First-principles data

1. intermetallic Pb2CdBi2 (I4/mmm): vdW-DF3-opt1 density of states within about 0.2 eV of the Fermi energy 0.396 states/eV per atom
2. barium titanium ruthenium oxide (Ba2TiRuO6) (P4/mmm): GGA-PBEsol density of states within about 0.2 eV of the Fermi energy 0.399 states/eV per atom, Voigt–Reuss–Hill shear modulus 102.6 GPa, VRH-averaged elastic modulus E 259.9 GPa, elastic tensor component C11 303.2 GPa, elastic tensor component C12 150.6 GPa, elastic tensor component C13 109.3 GPa
3. Ag2Al5 (C2/m): AM05 density of states within about 0.2 eV of the Fermi energy 0.366 states/eV per atom
4. titanium vanadium sulfide (TiV2S6) (P-31m): r2SCAN+rVV10 density of states within about 0.2 eV of the Fermi energy 0.352 states/eV per atom, near-EF spin polarization 87.14 %, maximum site-projected spin moment 1.136 μB
5. lanthanum platinum palladium boride (La2Pt2Pd4B) (I4/mmm), (001) plane strained biaxially by +2%: r²SCAN density of states within about 0.2 eV of the Fermi energy 0.477 states/eV per atom, strain-induced change in total energy 7.158 meV atom⁻¹, average in-plane stress (σxx + σyy)/2 (tensile > 0) 2.801 GPa
6. Sr3Ni2O5 (Cmmm): BEEF-vdW density of states within about 0.2 eV of the Fermi energy 0.533 states/eV per atom, near-EF spin polarization -41.54 %, maximum site-projected spin moment 0.185 μB
7. barium gallium aluminum germanide (Ba2Ga3Al4Ge) (P-4m2), +4.5% (001) biaxial strain, out-of-plane dimension fixed: r²SCAN density of states within about 0.2 eV of the Fermi energy 0.263 states/eV per atom, strain-induced change in total energy 34.24 meV atom⁻¹, average in-plane stress (σxx + σyy)/2 (tensile > 0) 4.740 GPa
8. C40 TiSi2, (10-10) plane strained biaxially by +1%: LDA density of states within about 0.2 eV of the Fermi energy 0.404 states/eV per atom, strain-induced change in total energy 3.423 meV atom⁻¹, average in-plane stress (σxx + σyy)/2 (tensile > 0) 4.081 GPa